First-principles data

We ran r²SCAN on intermetallic Ti4MoNi3 [Cmmm, orthorhombic] (remark: the magnetic order is undecided) and found that its largest local moment is 0.43 μB, its saturation magnetization is 0.00 T, its modulus of the electron spin polarization P(E_F) is 0.00 % and its lowest energy among non-FM spin configurations, referenced to FM is -0.4 meV per magnetic atom.

We ran r2SCAN+U on the barium molybdenum oxide Ba2MoO4 [Immm, orthorhombic] (remark: the magnetic order is undecided) and found that its largest local moment is 1.08 μB, its saturation magnetization is 0.00 T and its modulus of the electron spin polarization P(E_F) is 0.00 %.

When the cobalt nickel germanide Co8NiGe [Cmmm, orthorhombic] is calculated with r²SCAN, the largest local moment is 1.97 μB, the saturation magnetization is 1.53 T, the modulus of the electron spin polarization P(E_F) is 56 % and the lowest energy among non-FM spin configurations, referenced to FM is 7 meV per magnetic atom.

We ran r²SCAN on TaFeCoAl [F-43m] and found that its largest local moment is 1.37 μB, its saturation magnetization is 0.00 T, its modulus of the electron spin polarization P(E_F) is 0.00 % and its lowest energy among non-FM spin configurations, referenced to FM is -72 meV per magnetic atom.

We ran r²SCAN on the ytterbium zinc chloride YbZnCl5 [P-1, triclinic] and found that its largest local moment is 0.86 μB, its saturation magnetization is 0.00 T and its lowest energy among non-FM spin configurations, referenced to FM is -2.2 meV per magnetic atom.

When the manganese tungsten oxide Mn2WO7 [P3, trigonal] is calculated with r2SCAN+U+rVV10 (remark: the magnetic order is undecided), the largest local moment is 2.56 μB, the saturation magnetization is 0.00 T and the lowest energy among non-FM spin configurations, referenced to FM is -16 meV per magnetic atom.

When Na3La9Gd4Ru4I20 [P1, triclinic] is calculated with r²SCAN, the largest local moment is 7.06 μB, the saturation magnetization is 0.00 T and the lowest energy among non-FM spin configurations, referenced to FM is -10 meV per magnetic atom.

When the iron gold arsenide Fe2Au5As3 [P1, triclinic] is calculated with r2SCAN+rVV10, the largest local moment is 2.97 μB, the saturation magnetization is 0.01 T, the modulus of the electron spin polarization P(E_F) is 2 % and the lowest energy among non-FM spin configurations, referenced to FM is -10 meV per magnetic atom.